Calculated properties

A surface W atom (bonded to 10 W, and to N of the adsorbate; 0.1 Å above the adsorbate-free surface's top heavy atom; one of 2 alike) beside intact adsorbed NO on adsorbate-free W (110) facet (coverage 0.88 per nm²) was studied in r2SCAN on r2SCAN+rVV10 geometries (remark: at best metastable, as a reacted form is lower), where its atoms-in-molecules (AIM) charge on W in the ground state equals 0.36 e, its W Bader charge (core-hole state, incl. hole charge) equals -0.21 e and its full span of initial-state W 4f7/2 XPS shifts within the set of like atoms (highest − lowest) equals 0.07 eV.